Calculated properties

Calculations on the O adatom on N-precovered, Si-terminated CoSi₂(111) (9.9 N/nm²) (1.12 nm² cell) with r2SCAN+rVV10//rev-vdW-DF2 (remark: the same calculation in rev-vdW-DF2 missed its lab check on clean surfaces; the surface itself rearranges; an adsorbed state may be short-lived; may include a further rebuilding of the surface) yield a formation energy (reference species: H₂O(g), H₂(g)) of -1.51 eV and a ΔΔE_ads vs. clean surface (positive = weaker binding) of -1.38 eV.
With RPBE//rev-vdW-DF2, we obtain for the reaction SiH2I2* → SiH2I* + I* on Ni/Si-terminated NiSi(111) precovered with 1.9 dmap per nm² (1.54 nm² cell, dmap: 1-dimethylamino-2-propoxide) (remark: the layer has a lower arrangement that the search missed; the reactant is unbound in this method, so this means little) an energy barrier for the surface reaction from the adsorbed initial state of 0.29 eV.
With HISS, we obtain for a phosphorus-on-oxygen substitution (P_O) in wurtzite zinc oxide (net spin 0 μB at charge +1 and 1 μB at charge 0) (remark: one charge is never the lowest (negative U); a lower electronic state was found; one vibration describes it poorly; such values missed their lab check) a Huang-Rhys parameter for charge state +1, from the relaxed geometry of charge state 0 of 29, a ħω_eff, charge state q = +1, along the +1/0 configuration coordinate of 45 meV and a ħω_eff, charge state q = 0, along the +1/0 configuration coordinate of 33 meV.
With harmonic transition-state theory on optB88-vdW//rev-vdW-DF2, we obtain for the reaction Sc(N(CH3)2)3* → Sc(N(CH3)2)2* + N(CH3)2* on Al/Sc-terminated Al3Sc(111) precovered with 10.3 Sc per nm² (2.03 nm² cell) (remark: the same calculation in rev-vdW-DF2 missed its lab check on clean surfaces' barriers; may be too fast, as any rise to the separated fragments isn't counted) a log10 of the forward rate coefficient in s⁻¹ at 200 °C of 5.5, a log10 of the forward rate coefficient in s⁻¹ at 300 °C of 6.7, a log10 of the forward rate coefficient in s⁻¹ at 400 °C of 7.6 and a base-10 logarithm of the reactive sticking coefficient at 300 °C of 0.0.
Calculations on an O atom (bonded to 4 In; 3.29 Å from the defect) at an O vacancy with one H 3.6 Å away (charge -1; as H on metal; the missing O was bonded to 3 In and 1 Zn; the metals nearest to the vacant site are In at 1.7 Å, In at 2.0 Å, In at 2.3 Å, In at 3.5 Å and In at 3.9 Å) in amorphous mixed oxide of indium, gallium and zinc in the atomic proportions 10:1:1 with r²SCAN (remark: such values missed their lab check; a learned potential made the glass; it may ionize in a larger cell; metals trap two of the electrons, and in HSE06 such forms are almost never as stable as charge +1) yield a ¹⁷O C_Q of -2.48 MHz and an electric field gradient asymmetry parameter of 0.59.
With DD-RSH-CAM, we obtain for Er on Ti's site in Pb2ZrTiO6 (R3m) (remark: this charge state isn't settled) a nearest-neighbour Er–O distance, charge state +1 of 2.10 Å, a magnitude of the Er displacement from its lattice site for defect charge +1 of 0.14 Å, a nearest-neighbour Er–O distance, charge state 0 of 2.15 Å, a magnitude of the Er displacement from its lattice site for defect charge 0 of 0.09 Å, a nearest-neighbour Er–O distance, charge state -1 of 2.14 Å and a magnitude of the Er displacement from its lattice site for defect charge -1 of 0.02 Å.
With LAK on r2SCAN geometries, we obtain for an O atom (neighbours Ga at 1.90 Å (which has 3 O), Ga at 1.90 Å (4 O), In at 2.18 Å (5 O), In at 2.53 Å (6 O); 3.23 Å from the defect) at an O vacancy with one H 3.4 Å away (charge 0; as H on metal; the missing O was bonded to 1 Ga and 3 Zn; the metals nearest to the vacant site are Zn at 1.7 Å, Ga at 1.8 Å, Zn at 2.0 Å, In at 3.2 Å and Ga at 3.5 Å) in amorphous mixed oxide of indium, gallium and zinc in the atomic proportions 3:2:1 (remark: not checked against measurements; a learned potential made the glass; this form is never the stable one in HSE06) an A_iso(¹⁷O) of -38.8 MHz, a principal ¹⁷O hyperfine coupling constant of smallest magnitude of -26.6 MHz, a ¹⁷O hyperfine principal value (intermediate in magnitude) of -26.8 MHz and a largest-magnitude ¹⁷O A-tensor principal component of -63.0 MHz.
With r²SCAN, we obtain for N at the coincidence interface of Rh(111) with N-terminated WC-type TaN(0001) (one solute atom per 1.00 nm², matched at 16:13 surface cells, rotated by 13.9°, TaN strained by 1.5% and 1.5%) (remark: this method missed its lab check; an idealized interface, with no sites tried inside the TaN; the host has moments that may be an artifact; the fracture surfaces are metastable) a Rice-Wang strengthening energy per solute atom (positive = strengthening, negative = embrittling), solute remaining on the TaN surface of -0.06 eV and a change in work of separation per unit area, solute on the TaN fracture surface of -0.01 J/m^2.
With rev-vdW-DF2//r2SCAN+rVV10, we obtain for the reaction N2H4(g) + C2H5* → N2H3* + C2H6(g) (exchange with a surface group; the molecule's H atom bonds to the surface group's C atom, and the rest of the molecule stays on the surface) at a surface Ga atom on otherwise adsorbate-free GaN(10-10) surface (a neighbouring N bears H, 1.32 nm² cell) (remark: not checked against measurements) an Ea (relative to the adsorbed state) of 1.97 eV, a TS energy vs. separated reactants of -0.03 eV and a backward barrier from the adsorbed products of 0.85 eV.
With transition-state theory on PBEsol with r2SCAN+rVV10's prefactor, we obtain for an isolated V adatom on Pt(100) (remark: the same calculation in r2SCAN+rVV10 missed its lab check on barriers; functionals disagree on its spin; the prefactor is assumed, and may be tenfold off) a rate constant kex(25 °C) per path for exchange with a surface atom of 7.8e+08 s⁻¹, a rate constant kex(100 °C) per path for exchange with a surface atom of 4.7e+09 s⁻¹, a rate constant kex(250 °C) per path for exchange with a surface atom of 3.6e+10 s⁻¹ and a rate constant kex(400 °C) per path for exchange with a surface atom of 1.1e+11 s⁻¹.
Calculations on lutetium-doped tetragonal Hf₀.₅Zr₀.₅O₂ (space group P42/nmc) with Lu on 6.25% of its cation sites and compensating vacancies on 1.56% of its O sites (clamped to the polar phase's (001) plane at +2% biaxial strain, in its own lowest orientation, one quasi-random Hf15Zr15Lu2O63 cell) with HSE06 on r2SCAN+rVV10 geometries (remark: not checked against measurements; the tetragonal cell is distorted, and is tetragonal only on average) yield a HOMO energy relative to the polar Pca2_1 film, anion-aligned of -0.05 eV and a CBM relative to the polar Pca21 film's CBM, anion-aligned of 0.60 eV.
With LAK on r2SCAN geometries, we obtain for an H atom (neighbours In at 1.85 Å (which has 5 O), Ga at 1.86 Å (4 O); nearest O at 2.35 and 2.60 Å) at interstitial H (charge -1; as H on metal; nearest metals In at 1.9 Å, Ga at 1.9 Å, Zn at 2.6 Å, Ga at 2.8 Å and Zn at 3.1 Å) in amorphous mixed oxide of indium, gallium and zinc in the atomic proportions 1:4:1 (remark: such values missed their lab check, which had only other elements; a learned potential made the glass; usually not the lowest form at this charge; includes a lasting rearrangement of the glass) a C_Q(²H) of 0.062 MHz and an electric field gradient asymmetry parameter of 0.13.
With HSE06 ΔSCF on r2SCAN+rVV10 geometries, we obtain for a surface Ge atom (bonded to H and 2 Ge, and to Ga of the adsorbate; 0.2 Å above the adsorbate-free surface's top heavy atom) beside reacted GaMe3 (split into C2H6Ga (on Ge) and CH3 (on Ge)) on Ge(100)-(2×1), with one H on each dimer atom (coverage 0.78 per nm²) (remark: its lab check passed, but had no case like this; a 3p hole stands in for the 3d one; other products may be lower) a Ge 3d5/2 BE (vs. E_vac of the adsorbate-free surface, one-point calibration to experiment) of 33.68 eV and a Ge 3d5/2 binding energy shift relative to the substrate peak of -0.03 eV.
Calculations on wurtzite CdS (P63mc) with Br on 1.39% of the S sites (2.8×10²⁰ cm⁻³) (periodic array of neutral dopants, at the undoped r2SCAN+rVV10 lattice, no spin-orbit coupling) with TASK on r2SCAN geometries (remark: the same calculation in HSE06 missed its lab check) yield a m*_opt ∥ c (undoped host, rigid bands, same n) of 0.306 m₀ and an in-plane (⊥ c) electron optical mass for the rigid-band host at equal carrier concentration of 0.346 m₀.
Calculations on adsorbed CH₃OH splitting into adsorbed CH₃ and OH on the η2-CuAl(001) slab (Al/Cu-terminated, axes b < c < a) with harmonic transition-state theory on RPBE//rev-vdW-DF2 yield a log10 of the forward rate coefficient in s⁻¹ at 200 °C of 1.6, a log10 of the forward rate coefficient in s⁻¹ at 300 °C of 3.7, a log10 of the forward rate coefficient in s⁻¹ at 400 °C of 5.2, a log10 of the backward rate constant in site⁻¹ s⁻¹ at 300 °C and unit coverages of -11.6 and a base-10 logarithm of the reactive sticking coefficient at 300 °C of -8.9.
With r2SCAN+rVV10 with HSE06 band edges, we obtain for interstitial Pt in wurtzite CdSe (P63mc) (in the growth that favours it most, with chemical potentials relative to the elements of -0.08 eV for Pt) (remark: a lower state may be missing; not checked against measurements) a defect formation energy ΔHD,q (q = +2, EF = EV) of 0.99 eV, a defect formation energy ΔHD,q (q = +1, EF = EV) of 1.25 eV, a defect formation energy ΔHD,q (q = 0, EF = EV) of 1.79 eV and a defect formation energy at mid-gap of 1.79 eV.
Calculations on a Zn atom (bonded to 4 O at 1.93 to 1.99 Å) in amorphous ternary oxide containing gallium and zinc in a mole ratio of 2 to 1 (defect-free, quenched sample 8) with HSE06 on r2SCAN geometries (remark: such values missed their lab check; a learned potential made the glass; the sign means little, as η is near 1) yield a C_Q(⁶⁷Zn) of -11.4 MHz.
With ωB97X-D3(BJ), we obtain for the reactant complex of the gas-phase abstraction MoH2(EtCp)2 + OH → MoH(EtCp)2 + H2O (doublet) a scissile Mo–H bond distance of 1.67 Å, a MBO of the Mo–H bond that breaks in the reaction of 0.85, an O–H distance (bond formed in the reaction) of 2.28 Å and a Mayer bond order of the O–H bond formed in the reaction of 0.02.
Calculations on a Si atom (in a molecule with no bond to the surface; bonded to N and 3 C; one of 2 alike) of intact adsorbed SiMe3(NHSiMe3) on hydroxylated α-Al₂O₃(0001) slab carrying 15.3 bridging OH groups per square nanometer of surface (coverage 0.73 per nm²) with HSE06 ΔSCF on r2SCAN+rVV10 geometries (remark: its lab check passed, but had no case like this) yield a Si 2p3/2 BE (vs. E_vac of the adsorbate-free surface, one-point calibration to experiment) of 104.95 eV.
With PBEsol ΔSCF on r2SCAN+rVV10 geometries, we obtain for an O atom (in C2H5O; bonded to C, and to 2 Y of the surface) of reacted EtOH (split into C2H5O (on Y) and H (on O)) on bare bixbyite Y2O3(111) (coverage 0.52 per nm²) (remark: not checked against measurements; other products may be lower) an O 1s core-level shift relative to O bonded to H and C in gaseous EtOH of -3.24 eV.
Calculations on Pca2₁ Hf₀.₅Zr₀.₅O₂ with 3.12% Ba on cation sites, compensated by vacancies on 1.56% of O sites ((111) film at -1% biaxial strain, one quasi-random Zr16Hf15BaO63 cell, uniform polarization reversal with the polar and spacer layers swapping roles) with r2SCAN+rVV10 yield a transition-state cell volume normalised by the number of cation sites of 33.87 Å³ and a calculated E_gap (at the transition state) of 4.35 eV.
Calculations on an O vacancy with added F (charge +1; 4.0 Å into the amorphous InGaZnO4 from the interface; nearest its centre are F at 0.0 Å, Ga at 1.8 Å and Zn at 2.4 Å) in a stack of a-SiO₂/a-InGaZnO₄ stack (model 2) with PBEsol on HSE06 geometries (remark: atoms' shifts narrowly missed their lab check; one small model of the interface; includes a wider rearrangement of the stack; atoms move off their sites) yield a change in initial-state Ga 2p binding energy caused by the defect at one atom 3.1 Å from its centre of 0.14 eV, a change in initial-state Zn 2p binding energy caused by the defect at one atom 3.2 Å from its centre of -0.06 eV, a change in initial-state Ga 2p binding energy caused by the defect at one atom 3.4 Å from its centre of 0.29 eV and a change in initial-state O 1s binding energy caused by the defect at one atom 3.4 Å from its centre of 0.20 eV.
Calculations on the reaction O-H* + Ti(OiPr)4 → O-Ti(OiPr)3* + iPrOH (first ligand exchange) on β-Ga₂O₃(010), hydroxylated, terminal OH 5.8 nm⁻², bridging OH 5.8 nm⁻² (1.37 nm² cell) with HSE06-D3(BJ)//r2SCAN+rVV10 (remark: r2SCAN+rVV10 missed its lab check on barriers; the path ends above the lowest product, and the step's own rise may be far lower) yield an overall energy barrier including desorption (largest rise from any state to a later one) of 1.24 eV.
Calculations on antipolar orthorhombic (Pbca) Hf0.5Zr0.5O2 with Ga on 9.38% of the cation sites and V on 9.38% of the cation sites (stress-free, one quasi-random Hf13Zr13Ga3V3O64 cell) with r2SCAN+rVV10 yield a Ga effective coordination number of 5.1, an average length of bonds to Ga of 1.993 Å, a Hf effective coordination number of 6.8, an average length of bonds to Hf of 2.128 Å, a Zr effective coordination number of 6.7 and an average length of bonds to Zr of 2.139 Å.